Calculated properties

crystal  case  method  remark  valence band maximum of the slab's upper half relative to vacuum [eV]  conduction band minimum of the slab's upper half relative to vacuum [eV]
4H-SiC(11-20), clean before adsorbing 11.2 F nm⁻²  in-plane supercell area: 1.07 nm2  r²SCAN+rVV10  a rebuilt layer, which a real surface needn't reach; this method missed its lab check on level shifts  -6.53  -5.40